Simulation summary

- NaNCO [R3m], +0.8% uniaxial strain along [0001]: DFT-PBE static dielectric constant 5
- TiSi2O6 [C2], +1% biaxial strain in the (100) plane, other dimensions held: DFT-PBEsol static dielectric constant 6